Relaxed structures from a DFT study of CH3CH2OH adsorbed on Rh(111) precovered with 1.9 (Cp) per nm²

They can include metastable forms and reference structures, such as a clean host or a free molecule. Learned potentials proposed many of the starting structures, and made any amorphous part.

A slab (C17H21ORh100), relaxed in rev-vdW-DF2 with the first 50 atoms held:
139
Lattice="13.4753 0 0 -6.7377 11.67 0 0 0 25" pbc="T T F"
Rh 0 1.556 6
Rh 2.695 1.556 6
Rh 5.39 1.556 6
Rh 8.085 1.556 6
Rh 10.78 1.556 6
Rh -1.347 3.89 6
Rh 1.348 3.89 6
Rh 4.043 3.89 6
Rh 6.738 3.89 6
Rh 9.433 3.89 6
Rh -2.695 6.224 6
Rh 0 6.224 6
Rh 2.695 6.224 6
Rh 5.39 6.224 6
Rh 8.085 6.224 6
Rh -4.043 8.558 6
Rh -1.347 8.558 6
Rh 1.348 8.558 6
Rh 4.043 8.558 6
Rh 6.738 8.558 6
Rh -5.39 10.892 6
Rh -2.695 10.892 6
Rh 0 10.892 6
Rh 2.695 10.892 6
Rh 5.39 10.892 6
Rh 1.348 0.778 8.2
Rh 4.043 0.778 8.2
Rh 6.738 0.778 8.2
Rh 9.433 0.778 8.2
Rh 12.128 0.778 8.2
Rh 0 3.112 8.2
Rh 2.695 3.112 8.2
Rh 5.39 3.112 8.2
Rh 8.085 3.112 8.2
Rh 10.78 3.112 8.2
Rh -1.347 5.446 8.2
Rh 1.348 5.446 8.2
Rh 4.043 5.446 8.2
Rh 6.738 5.446 8.2
Rh 9.433 5.446 8.2
Rh -2.695 7.78 8.2
Rh 0 7.78 8.2
Rh 2.695 7.78 8.2
Rh 5.39 7.78 8.2
Rh 8.085 7.78 8.2
Rh -4.043 10.114 8.2
Rh -1.347 10.114 8.2
Rh 1.348 10.114 8.2
Rh 4.043 10.114 8.2
Rh 6.738 10.114 8.2
Rh 2.687 0.001 10.361
Rh 5.39 0.014 10.376
Rh 8.088 0.012 10.373
Rh 13.472 0.001 10.372
Rh -1.334 2.326 10.372
Rh 1.336 2.337 10.381
Rh 4.047 2.322 10.377
Rh 6.74 2.332 10.373
Rh 9.429 2.317 10.379
Rh 0.004 4.675 10.361
Rh 2.701 4.676 10.382
Rh 5.394 4.66 10.361
Rh 8.078 4.659 10.363
Rh 10.778 4.663 10.368
Rh -4.037 6.997 10.366
Rh -1.343 6.995 10.378
Rh 1.349 7.001 10.369
Rh 4.031 6.995 10.377
Rh 6.733 7.007 10.351
Rh -5.393 9.346 10.362
Rh -2.687 9.339 10.354
Rh 0.015 9.34 10.377
Rh 2.683 9.332 10.373
Rh 5.378 9.347 10.381
Rh 4.052 11.661 10.373
Rh 2.708 1.561 12.51
Rh 10.77 1.566 12.508
Rh -1.345 3.896 12.515
Rh 1.344 3.877 12.513
Rh 4.034 3.901 12.508
Rh 9.453 3.901 12.508
Rh 5.406 6.218 12.516
Rh 8.076 6.232 12.518
Rh 6.737 8.524 12.509
Rh -4.042 8.565 12.515
Rh -1.376 8.583 12.507
Rh 4.055 8.563 12.509
Rh -2.711 10.883 12.518
Rh -0.004 10.879 12.506
Rh 2.695 10.893 12.51
Rh 6.744 3.909 12.608
Rh -2.703 6.237 12.576
Rh -0.01 6.217 12.59
Rh -5.378 10.88 12.596
Rh 0.004 1.572 12.708
Rh 5.371 1.553 12.703
Rh 8.1 1.557 12.706
Rh 2.705 6.214 12.7
Rh 1.34 8.574 12.698
Rh 5.383 10.875 12.704
C 6.746 3.333 14.645
C 0.467 6.498 14.636
C -5.86 11.156 14.637
C 0.698 0.953 14.701
C 5.98 1.083 14.732
C 7.458 1.066 14.733
C -0.707 1.255 14.74
C 7.916 2.428 14.709
C 5.556 2.457 14.701
H 10.541 4.958 14.688
C 1.826 5.924 14.701
C 2.789 6.991 14.734
C 0.642 7.963 14.695
C 2.046 8.269 14.732
C 6.255 10.578 14.7
C 5.292 11.645 14.739
O -2.786 5.895 14.967
H 8.627 6.251 15.025
H 8.028 0.228 15.138
H 5.387 0.26 15.133
H 1.479 1.619 15.072
H -1.131 2.174 15.147
H 4.591 2.809 15.069
H 8.885 2.752 15.091
H 2.016 4.914 15.07
H 3.799 6.902 15.137
H -3.614 8.416 15.107
H -0.144 8.627 15.061
H 2.472 9.187 15.142
H 6.069 9.567 15.067
H 4.283 11.557 15.146
H 6.752 4.279 15.199
H -0.37 6.026 15.161
H -5.038 10.682 15.185
C 9.519 6.367 15.678
C -3.743 7.82 16.03
H 9.382 5.745 16.58
H -4.616 8.21 16.574
H -2.847 7.949 16.656

A slab (C17H21ORh100), relaxed in rev-vdW-DF2 with the first 50 atoms held:
139
Lattice="13.4753 0 0 -6.7377 11.67 0 0 0 25" pbc="T T F"
Rh 0 1.556 6
Rh 2.695 1.556 6
Rh 5.39 1.556 6
Rh 8.085 1.556 6
Rh 10.78 1.556 6
Rh -1.347 3.89 6
Rh 1.348 3.89 6
Rh 4.043 3.89 6
Rh 6.738 3.89 6
Rh 9.433 3.89 6
Rh -2.695 6.224 6
Rh 0 6.224 6
Rh 2.695 6.224 6
Rh 5.39 6.224 6
Rh 8.085 6.224 6
Rh -4.043 8.558 6
Rh -1.347 8.558 6
Rh 1.348 8.558 6
Rh 4.043 8.558 6
Rh 6.738 8.558 6
Rh -5.39 10.892 6
Rh -2.695 10.892 6
Rh 0 10.892 6
Rh 2.695 10.892 6
Rh 5.39 10.892 6
Rh 1.348 0.778 8.2
Rh 4.043 0.778 8.2
Rh 6.738 0.778 8.2
Rh 9.433 0.778 8.2
Rh 12.128 0.778 8.2
Rh 0 3.112 8.2
Rh 2.695 3.112 8.2
Rh 5.39 3.112 8.2
Rh 8.085 3.112 8.2
Rh 10.78 3.112 8.2
Rh -1.347 5.446 8.2
Rh 1.348 5.446 8.2
Rh 4.043 5.446 8.2
Rh 6.738 5.446 8.2
Rh 9.433 5.446 8.2
Rh -2.695 7.78 8.2
Rh 0 7.78 8.2
Rh 2.695 7.78 8.2
Rh 5.39 7.78 8.2
Rh 8.085 7.78 8.2
Rh -4.043 10.114 8.2
Rh -1.347 10.114 8.2
Rh 1.348 10.114 8.2
Rh 4.043 10.114 8.2
Rh 6.738 10.114 8.2
Rh 8.098 0.002 10.377
Rh 1.355 2.32 10.354
Rh 4.039 2.326 10.361
Rh 6.729 2.341 10.381
Rh 9.428 2.341 10.362
Rh 12.13 2.326 10.354
Rh 0.001 4.671 10.37
Rh 2.701 4.674 10.354
Rh 5.403 4.659 10.373
Rh 8.083 4.669 10.372
Rh 10.771 4.665 10.363
Rh -1.343 6.998 10.372
Rh 1.349 7.012 10.375
Rh 4.053 7.013 10.379
Rh 6.75 6.998 10.37
Rh 9.419 7.005 10.38
Rh -5.394 9.348 10.373
Rh -2.694 9.348 10.377
Rh 0.009 9.336 10.359
Rh 2.697 9.337 10.37
Rh 5.38 9.329 10.374
Rh -4.041 11.666 10.372
Rh -1.352 11.66 10.382
Rh 4.031 11.664 10.377
Rh 6.743 11.653 10.381
Rh 8.088 1.544 12.51
Rh -0.026 1.578 12.509
Rh 5.397 1.566 12.512
Rh 10.783 1.578 12.52
Rh -1.348 3.881 12.519
Rh 1.353 3.884 12.516
Rh 4.026 3.882 12.52
Rh -2.677 6.24 12.503
Rh 2.7 6.186 12.505
Rh 5.374 6.228 12.505
Rh -4.043 8.546 12.509
Rh -1.341 8.558 12.515
Rh 6.736 8.56 12.509
Rh -0.014 10.898 12.509
Rh 5.4 10.904 12.508
Rh 2.687 1.578 12.601
Rh 9.448 3.887 12.604
Rh -0.008 6.223 12.584
Rh 1.336 8.558 12.589
Rh 6.723 3.874 12.701
Rh 8.09 6.239 12.703
Rh 4.048 8.544 12.695
Rh -5.409 10.894 12.705
Rh -2.683 10.892 12.704
Rh 2.694 10.913 12.704
C 2.684 1.015 14.64
C 8.942 4.176 14.641
C 1.812 8.841 14.633
C 1.508 0.121 14.702
C 3.868 0.133 14.702
C 7.587 3.585 14.7
C 6.611 4.64 14.732
H 0.777 5.1 14.693
C 8.745 5.642 14.702
C 7.336 5.927 14.73
C 3.164 8.249 14.694
C 4.139 9.306 14.731
C 2.004 10.304 14.701
C -4.781 10.426 14.737
C -3.303 10.433 14.738
C 3.412 10.594 14.734
O 0.315 5.935 14.949
H 0.538 0.461 15.071
H 4.835 0.479 15.071
H 7.408 2.574 15.069
H 5.6 4.539 15.13
H 9.511 6.319 15.078
H 6.897 6.841 15.133
H 3.336 7.236 15.06
H 5.145 9.208 15.142
H -5.358 9.593 15.145
H -2.716 9.611 15.149
H 1.229 10.977 15.072
H 3.847 11.509 15.138
H 2.68 1.966 15.184
H 9.761 3.707 15.199
H -1.522 4.973 15.212
H 0.984 8.357 15.158
H -1.803 7.461 15.293
C -0.823 5.612 15.784
C -1.476 6.913 16.194
H -0.465 5.048 16.663
H -2.353 6.719 16.829
H -0.775 7.546 16.756

A slab (C17H21ORh100), relaxed in rev-vdW-DF2 with the first 50 atoms held:
139
Lattice="13.4753 0 0 -6.7377 11.67 0 0 0 25" pbc="T T F"
Rh 0 1.556 6
Rh 2.695 1.556 6
Rh 5.39 1.556 6
Rh 8.085 1.556 6
Rh 10.78 1.556 6
Rh -1.347 3.89 6
Rh 1.348 3.89 6
Rh 4.043 3.89 6
Rh 6.738 3.89 6
Rh 9.433 3.89 6
Rh -2.695 6.224 6
Rh 0 6.224 6
Rh 2.695 6.224 6
Rh 5.39 6.224 6
Rh 8.085 6.224 6
Rh -4.043 8.558 6
Rh -1.347 8.558 6
Rh 1.348 8.558 6
Rh 4.043 8.558 6
Rh 6.738 8.558 6
Rh -5.39 10.892 6
Rh -2.695 10.892 6
Rh 0 10.892 6
Rh 2.695 10.892 6
Rh 5.39 10.892 6
Rh 1.348 0.778 8.2
Rh 4.043 0.778 8.2
Rh 6.738 0.778 8.2
Rh 9.433 0.778 8.2
Rh 12.128 0.778 8.2
Rh 0 3.112 8.2
Rh 2.695 3.112 8.2
Rh 5.39 3.112 8.2
Rh 8.085 3.112 8.2
Rh 10.78 3.112 8.2
Rh -1.347 5.446 8.2
Rh 1.348 5.446 8.2
Rh 4.043 5.446 8.2
Rh 6.738 5.446 8.2
Rh 9.433 5.446 8.2
Rh -2.695 7.78 8.2
Rh 0 7.78 8.2
Rh 2.695 7.78 8.2
Rh 5.39 7.78 8.2
Rh 8.085 7.78 8.2
Rh -4.043 10.114 8.2
Rh -1.347 10.114 8.2
Rh 1.348 10.114 8.2
Rh 4.043 10.114 8.2
Rh 6.738 10.114 8.2
Rh 6.729 7.004 10.345
Rh 2.692 0.022 10.374
Rh 5.396 0.011 10.377
Rh 10.773 0.006 10.394
Rh 13.465 0.01 10.367
Rh -1.346 2.331 10.377
Rh 1.351 2.323 10.389
Rh 4.045 2.332 10.374
Rh 6.733 2.322 10.379
Rh 9.448 2.321 10.373
Rh -2.677 4.657 10.378
Rh -0.002 4.658 10.379
Rh 2.696 4.664 10.37
Rh 5.38 4.664 10.364
Rh 8.088 4.655 10.36
Rh -4.04 6.998 10.356
Rh -1.347 6.996 10.353
Rh 1.349 7.01 10.374
Rh 4.038 7.016 10.37
Rh -5.395 9.348 10.353
Rh -2.691 9.349 10.357
Rh 0.017 9.331 10.37
Rh 2.697 9.337 10.375
Rh 5.374 9.34 10.38
Rh 1.359 11.665 10.36
Rh 8.087 1.546 12.513
Rh 1.35 3.923 12.5
Rh 6.767 3.912 12.512
Rh 9.408 3.91 12.508
Rh -2.703 6.248 12.544
Rh -0.022 6.232 12.517
Rh 2.698 6.202 12.506
Rh 5.413 6.227 12.515
Rh 8.075 6.227 12.514
Rh 6.755 8.546 12.523
Rh -4.052 8.564 12.518
Rh -1.364 8.552 12.513
Rh -5.394 10.876 12.522
Rh -2.702 10.858 12.506
Rh -0.013 10.892 12.503
Rh 5.415 10.871 12.503
Rh 0.003 1.544 12.595
Rh 4.058 3.912 12.606
Rh 2.679 10.889 12.608
Rh 2.699 1.552 12.704
Rh 5.418 1.552 12.692
Rh 10.769 1.552 12.7
Rh -1.345 3.913 12.696
Rh 1.318 8.542 12.696
Rh 4.057 8.545 12.699
C -0.476 1.851 14.635
C 4.117 3.332 14.639
C 2.675 10.29 14.644
C 3.347 1.085 14.734
C 4.824 1.067 14.729
C 11.643 1.271 14.695
C 10.674 2.331 14.734
C 5.286 2.428 14.694
C 2.928 2.46 14.701
C -0.666 3.318 14.695
C -2.071 3.613 14.736
C 1.923 8.036 14.723
C 3.4 8.026 14.723
C 1.491 9.407 14.7
C 3.852 9.391 14.702
H 9.261 6.352 14.76
H -3.79 8.52 14.969
H 5.398 0.226 15.123
H 2.757 0.262 15.142
H 11.472 0.268 15.079
H 9.664 2.238 15.136
H 1.977 2.818 15.091
H 6.26 2.757 15.058
H 0.099 4.004 15.066
H -2.494 4.538 15.13
H 1.332 7.208 15.12
H 3.981 7.193 15.121
H 4.823 9.705 15.089
H 0.526 9.75 15.076
H 0.329 1.371 15.202
H 4.132 4.277 15.196
H -1.348 8.183 15.193
H 2.664 11.225 15.216
O -3.402 6.493 15.304
C -3.394 7.85 15.768
C -1.971 8.235 16.105
H -1.933 9.262 16.5
H -4.06 7.947 16.646
H -1.546 7.553 16.858

A slab (C17H21ORh100), relaxed in rev-vdW-DF2 with the first 50 atoms held:
139
Lattice="13.4753 0 0 -6.7377 11.67 0 0 0 25" pbc="T T F"
Rh 0 1.556 6
Rh 2.695 1.556 6
Rh 5.39 1.556 6
Rh 8.085 1.556 6
Rh 10.78 1.556 6
Rh -1.347 3.89 6
Rh 1.348 3.89 6
Rh 4.043 3.89 6
Rh 6.738 3.89 6
Rh 9.433 3.89 6
Rh -2.695 6.224 6
Rh 0 6.224 6
Rh 2.695 6.224 6
Rh 5.39 6.224 6
Rh 8.085 6.224 6
Rh -4.043 8.558 6
Rh -1.347 8.558 6
Rh 1.348 8.558 6
Rh 4.043 8.558 6
Rh 6.738 8.558 6
Rh -5.39 10.892 6
Rh -2.695 10.892 6
Rh 0 10.892 6
Rh 2.695 10.892 6
Rh 5.39 10.892 6
Rh 1.348 0.778 8.2
Rh 4.043 0.778 8.2
Rh 6.738 0.778 8.2
Rh 9.433 0.778 8.2
Rh 12.128 0.778 8.2
Rh 0 3.112 8.2
Rh 2.695 3.112 8.2
Rh 5.39 3.112 8.2
Rh 8.085 3.112 8.2
Rh 10.78 3.112 8.2
Rh -1.347 5.446 8.2
Rh 1.348 5.446 8.2
Rh 4.043 5.446 8.2
Rh 6.738 5.446 8.2
Rh 9.433 5.446 8.2
Rh -2.695 7.78 8.2
Rh 0 7.78 8.2
Rh 2.695 7.78 8.2
Rh 5.39 7.78 8.2
Rh 8.085 7.78 8.2
Rh -4.043 10.114 8.2
Rh -1.347 10.114 8.2
Rh 1.348 10.114 8.2
Rh 4.043 10.114 8.2
Rh 6.738 10.114 8.2
Rh -2.698 4.675 10.35
Rh 5.38 0.004 10.383
Rh 1.345 2.325 10.351
Rh 4.045 2.348 10.37
Rh 6.743 2.34 10.379
Rh 9.443 2.324 10.366
Rh 12.113 2.325 10.371
Rh 0.003 4.674 10.367
Rh 2.711 4.661 10.373
Rh 5.393 4.666 10.373
Rh 8.075 4.658 10.376
Rh -1.342 7.008 10.379
Rh 1.353 7.002 10.368
Rh 4.053 7.006 10.362
Rh 6.732 6.999 10.365
Rh 9.423 7.012 10.376
Rh -5.379 9.327 10.373
Rh -2.697 9.337 10.37
Rh -0.008 9.334 10.36
Rh 2.693 9.349 10.379
Rh 5.393 9.342 10.367
Rh -4.029 11.664 10.374
Rh 1.354 11.66 10.374
Rh 4.041 11.669 10.373
Rh 6.736 11.659 10.371
Rh 5.387 1.544 12.507
Rh 0.023 1.577 12.51
Rh 2.677 1.568 12.516
Rh 8.079 1.565 12.5
Rh -1.355 3.898 12.516
Rh 1.34 3.878 12.516
Rh 9.446 3.895 12.512
Rh -2.705 6.192 12.508
Rh 2.677 6.235 12.506
Rh 8.095 6.229 12.511
Rh 4.039 8.533 12.513
Rh 1.339 8.556 12.518
Rh 6.727 8.554 12.517
Rh -5.41 10.906 12.507
Rh 0.011 10.897 12.507
Rh -0.011 6.215 12.578
Rh 5.386 6.242 12.612
Rh -1.341 8.561 12.586
Rh 5.404 10.884 12.597
Rh 10.792 1.572 12.7
Rh 4.024 3.889 12.711
Rh 6.755 3.889 12.695
Rh -4.058 8.544 12.695
Rh -2.696 10.91 12.703
Rh 2.685 10.877 12.709
C 5.406 5.654 14.645
C -1.819 8.844 14.632
C 4.917 11.166 14.636
C 11.483 0.963 14.696
C 10.08 1.273 14.736
C 4.677 3.392 14.735
C 6.155 3.399 14.727
C 4.231 4.758 14.712
C 6.59 4.769 14.697
H 1.198 6.645 14.72
C -3.169 8.247 14.691
C -4.149 9.298 14.731
C -2.02 10.307 14.7
C -3.43 10.589 14.733
C 3.554 10.595 14.702
C 2.596 11.668 14.738
O 0.288 6.339 14.95
H 12.269 1.627 15.059
H 9.663 2.197 15.141
H 4.099 2.56 15.14
H 6.742 2.57 15.127
H 0.874 4.333 15.097
H -1.616 4.485 15.128
H 3.27 5.091 15.105
H 7.559 5.112 15.064
H -3.34 7.231 15.053
H -5.157 9.191 15.136
H 3.36 9.588 15.075
H -1.251 10.984 15.077
H -3.874 11.501 15.136
H 1.588 11.581 15.146
H 5.406 6.599 15.2
H -0.987 8.366 15.16
H 5.735 10.689 15.188
C 0.365 5.107 15.71
C -1.041 4.677 16.053
H -1.02 3.752 16.648
H 0.963 5.296 16.619
H -1.561 5.455 16.632
